Calculated properties

Within DFT (r2SCAN), Al1 Ca1 Pt2 Sc1 in I-4m2 is found to have a density of states within about 0.2 eV of the Fermi level of 0.507 states/eV per atom.
Al1 In3 La4 Zn4 in Pm was studied in MACE-MPA-0 (machine-learned potential), where its bulk modulus equals 54 GPa.
Within GW (G₀W₀@r²SCAN), In2Al3PAs4 in I-4m2 is found to have a calculated widest gap near the Fermi level of 1.787 eV and a calculated gap between filled and empty levels of 1.787 eV.
Within PET-MAD-S 1.6 (machine-learned potential), substitutional vanadium on the Sc site (3-fold site) in In1 N3 Sc4 in P63/mmc (1 of 24 replaced) is found to have a substitution energy of 1.9 eV.
the (110) Cr2 W3 surface in P4/mmm (thickness t = 6.4 Å) was studied in r²SCAN+rVV10 (remark: doubtful: it includes the strain energy of another functional's geometry), where its surface energy equals 3.9 J/m².
Substitutional Cl on the Te site (site 2 of 4) in Bi4 Ge1 Te7 in P-3m1 (1 of 21 replaced) was studied in DFT (r2SCAN) (remark: doubtful: it includes the strain energy of another functional's geometry), where its substitution energy equals -0.3 eV.
Within r²SCAN+rVV10, substitutional Ge on the Sb site in As3 Ga2 In2 Sb1 in Fmm2 (1 of 4 replaced) is found to have a substitution energy of 0.8 eV.
Substitutional Ti on the Zr site in Ge2 Mo1 Zr2 in P4/mbm (1 of 12 replaced) was studied in DFT (r2SCAN), where its lattice constant a equals 6.812 Å, its lattice constant c equals 3.812 Å, its mean distance from the doped site to its 6 nearest neighbours equals 2.722 Å and its change in volume per atom equals -0.973 %.
Cd substituting for Ag (site 4 of 4) in Sr2Ag5Al3 in C222 (1 in 15) was studied in DFT-PBEsol, where its substitution energy equals 0.0 eV.
The (11-20) surface of Zr2Ti2CN3 in R3m (7.8 Å film) was studied in MGGAC, where its density of states within about 0.2 eV of the Fermi level equals 0.394 states/eV per atom.
the (100) Mo4 Nb1 surface in I4/m (thickness t = 7.1 Å) was studied in HISS (remark: doubtful: it includes the strain energy of another functional's geometry), where its surface energy equals 3.7 J/m².
A neutral Cu-site vacancy in Cu3 Ir4 O12 in Im-3 (cell size N_atoms = 38) was studied in hybrid DFT (HSE06) (remark: doubtful: the run may have ended in a false, metastable or unconverged electronic or spin state), where its density of states within about 0.4 eV of the Fermi level equals 0.318 states/eV per atom.
Within DFT (r2SCAN), Pd12 Sc3 Sn1 in P4/mmm is found to have a density of states within about 0.4 eV of the Fermi level of 0.574 states/eV per atom.
Within DFT (LDA), Te substituting for Sb (site 3 of 3) in In8As3Sb5 in P-1 (20% Te) is found to have a density of states within about 0.4 eV of the Fermi level of 0.502 states/eV per atom.
Within TPSSh, a neutral O-site vacancy (4-fold site) in K1 La2 O6 Ta1 in R3 (cell size N_atoms = 30) is found to have a calculated widest gap near the Fermi level of 3.181 eV and a calculated gap between filled and empty levels of 1.179 eV.
Sn2TeSeO10 in C2 was studied in r²SCAN-L (remark: doubtful), where its hole mass (harmonic mean over directions) equals 2.967 m_e.
Within MACE-MPA-0 (machine-learned potential), Ag2 Ca1 Ga1 in Pnma is found to have an energy of formation of -0.3 eV per atom.
Within MVS, a neutral Y-site vacancy in Ag1 Al1 Y1 in P31m (cell size N_atoms = 54) is found to have a density of states within about 0.4 eV of the Fermi level of 0.508 states/eV per atom.
Within DFT (r2SCAN), the (11-20) As1 Pd2 Te1 surface in P-6m2 (thickness t = 7.9 Å) is found to have a density of states within about 0.2 eV of the Fermi level of 0.466 states/eV per atom.
Within r²SCAN+SOC, the (11-20) surface of HfTi3C2As2 in P3m1 (8.0 Å film) (remark: doubtful: it includes the strain energy of another functional's geometry) is found to have a surface energy of 2.0 J/m².
Within DFT (LDA), Al substituting for Si in GeSiC3 in R-3m (1 in 8) is found to have a calculated widest gap near the Fermi level of 0.326 eV and a calculated gap between filled and empty levels of 0.000 eV.
A (11-20)-oriented film of Be1 S2 Zn1 (~7 Å slab cut parallel to the {110} planes of the cubic parent structure) was studied in HSE03, where its calculated smallest direct gap equals 4.324 eV.
Co3 Ga1 Y4 in Pmm2 was studied in DFT-PBEsol, where its volume equals 20 Å³ per atom.
Within DFT (r2SCAN), the (001) surface of Co5Ni2 in C2/m (5.4 Å film) is found to have a density of states within about 0.2 eV of the Fermi level of 0.789 states/eV per atom, a spin polarisation near the Fermi level of -63.78 % and a largest spin moment on one atom of 2.164 μB.
Within r²SCAN+D3(BJ), the (10-10) surface of ScAgGa in P-62m (19.2 Å film) is found to have a work function of 3.9 eV.
Substitutional Ag on the Au site (site 2 of 3) in Au4 Cu1 Si3 Sr2 in P-4m2 (1 of 12 replaced) was studied in OFR2, where its density of states within about 0.4 eV of the Fermi level equals 0.352 states/eV per atom.
A (10-11)-oriented film of Cl6 Hf1 Rb2 (~12 Å slab cut parallel to the {111} planes of the cubic parent structure) was studied in hybrid DFT (HSE06), where its electron affinity equals 2.3 eV.
the (11-20) Bi1 Cd1 Cl6 K1 surface in P312 (thickness t = 13.8 Å) was studied in r²SCAN+SOC (remark: doubtful: it includes the strain energy of another functional's geometry), where its surface energy equals 0.2 J/m².
Fe1 Mn1 Ni2 in P4/mmm was studied in optPBE-vdW, where its density of states within about 0.4 eV of the Fermi level equals 1.055 states/eV per atom and its largest spin moment on one atom equals 2.768 μB.
Within PET-MAD-S 1.6 (machine-learned potential), Au1 Cu1 Ga2 Sc2 in Pmc21 is found to have a shear modulus (Hill average) of 47.97 GPa, a Young's modulus (Hill average) of 123.2 GPa, a highest zone-centre vibration of the computed cell of 251.2 cm⁻¹, an energy of mixing from ScCuGa and ScAuGa in the Pnma structure of -0.223 meV/atom, a Poisson's ratio (Hill average) of 0.284 and a longitudinal speed of sound in a polycrystal of 4.510 km/s.
the (010) Cu1 Rh5 surface in C2/m (thickness t = 7.5 Å) was studied in DFT-PBEsol, where its density of states within about 0.2 eV of the Fermi level equals 1.748 states/eV per atom.
Li substituting for Na (site 2 of 2) in KNa2BiBr6 in R3 (1 in 6) was studied in PBEsol+D3, where its calculated widest gap near the Fermi level equals 3.421 eV and its calculated gap between filled and empty levels equals 3.421 eV.